HSEsol gives a Sr₄In₂Ga(10-11) slab (R-3m, rhombohedral) (d_slab = 14.3 Å) a vacuum work function of 2.86 eV.

HSE06 hybrid DFT gives a (110) film of MgZrZn2 (about 9 Å thick, with In for the outermost Mg) a vacuum work function of 4.01 eV.

r²SCAN+SOC gives an Au₆Ag₂Zn₃(100) slab (C2/m, monoclinic) (d_slab = 13.9 Å) a vacuum work function of 4.69 eV.

r²SCAN+SOC predicts that an YPt₂GaGe(100) slab (P4/nmm, tetragonal) (d_slab = 4.1 Å) has a vacuum work function of 3.80 eV.

SG4 predicts that the (001) surface of LaPtGe2 (Cmcm) (4.4 Å film) has a vacuum work function of 3.87 eV.

r2SCAN meta-GGA gives a Sc₂InS(11-20) slab (R3m, rhombohedral) (d_slab = 7.0 Å) a vacuum work function of 2.96 eV.

HSE06 hybrid DFT gives a SrZnGa(010) slab (Imm2, orthorhombic) (d_slab = 11.3 Å) a vacuum work function of 3.75 eV.

GGA-PBEsol gives a (10-10) film of AuCu₅ (t_film ≈ 12 Å, surface ∥ parent {11-20}_hex, Ni replacing the outermost Cu) a vacuum work function of 4.74 eV.

HSE06 hybrid DFT predicts that an ordered Fe₂Ga₀.₅Al₂.₅(110) slab (P4/mmm, tetragonal) (d_slab = 6.2 Å) (remark: doubtful) has a vacuum work function of 4.33 eV.

HSE06 hybrid DFT predicts that an AgInBi(001) slab (Immm, orthorhombic) (d_slab = 11.7 Å) has a vacuum work function of 4.25 eV.

HSE06 hybrid DFT gives a Hf₂Ni₃Cu₄(001) slab (C2/m, monoclinic) (d_slab = 12.0 Å) a vacuum work function of 4.51 eV.

AM05 gives a TiNbC(11-20) slab (R3m, rhombohedral) (d_slab = 6.2 Å) a vacuum work function of 2.82 eV.

SCAN+rVV10 gives a ScPt₂Zn(100) slab (I-4m2, tetragonal) (d_slab = 7.6 Å) a vacuum work function of 4.40 eV.

DFT-LDA gives the (110) surface of MgYPt2 (Fm-3m) (9.4 Å film) a vacuum work function of 3.70 eV.

r²SCAN-L gives a Sc₄Ir₂Pt(10-11) slab (R-3m, rhombohedral) (d_slab = 11.5 Å) a vacuum work function of 2.99 eV.

DFT-LDA gives a ScNb₂B₆(10-10) slab (P6/mmm, hexagonal) (d_slab = 4.6 Å) a vacuum work function of 4.82 eV.

DFT-LDA gives a BaB₆(311) slab (Pm-3m, cubic) (d_slab = 6.4 Å) a vacuum work function of 3.63 eV. Measurements on BaB6 (Pm-3m) find a work function of 3.45 eV (thermionic emission).

r2SCAN meta-GGA gives the (11-20) surface of Ta4SnC2As (P-6m2) (6.5 Å film) a vacuum work function of 4.28 eV.

r2SCAN meta-GGA gives a LaGaAl₃(100) slab (I4mm, tetragonal) (d_slab = 10.6 Å) a vacuum work function of 3.77 eV.

HSEsol gives a sheet of W2O3I4 (C2/m) (2 layers) a vacuum work function of 4.87 eV.

rev-vdW-DF2 gives a (110) film of Zr₂NbIn (thickness t ≈ 12 Å) a vacuum work function of 4.48 eV.

vdW-DF2 predicts that a (100) film of Ba₃Al₂GeSi (approximately 11 Å thick, indexed in the ordered unit cell, with Mg on the outermost Al sites) has a vacuum work function of 2.30 eV.

vdW-DF predicts that a neutral Se vacancy (next to 2 Cu) in a sheet of Cu2Sb2Se5 (36-atom cell) has a vacuum work function of 5.40 eV.

MS1 predicts that a TaCuZn₂(110) slab (P4/mmm, tetragonal) (d_slab = 5.9 Å) has a vacuum work function of 4.27 eV.

DFT-LDA predicts that the (010) surface of HfAu5 (C2/m) (7.9 Å film) has a vacuum work function of 4.62 eV.

r²SCAN+SOC predicts that a WMoC(10-10) slab (P-3m1, trigonal) (d_slab = 10.5 Å) has a vacuum work function of 3.85 eV.

HSE06+D3(BJ) predicts that a sheet of TiSe₂ (P6₃/mmc, hexagonal) (3 monolayers) has a vacuum work function of 5.32 eV.

HSE06 hybrid DFT predicts that a C49 TiSi₂(110) slab (Cmcm, orthorhombic) (d_slab = 17.0 Å) has a vacuum work function of 3.31 eV. In experiments on TiSi2 (Fddd), the work function is 3.95 eV.

GGA-PBEsol predicts that a (0001) film of Mg₃YCu₃ (approximately 9 Å thick, indexed in the ordered unit cell, with Cd on the outermost Mg sites) has a vacuum work function of 3.92 eV.

r2SCAN meta-GGA gives a (100) film of PtSnSe (approximately 9 Å thick, with Pb on the outermost Sn sites) a vacuum work function of 4.61 eV.

SG4 predicts that an AuAg₅Zn₆(100) slab (C2/m, monoclinic) (d_slab = 6.8 Å) (remark: doubtful: the k-mesh, or the interpolation on it, may be too coarse) has a vacuum work function of 4.53 eV.

HISS gives the (110) surface of Hf2Ru (P4/mmm) (4.5 Å film) a vacuum work function of 3.86 eV.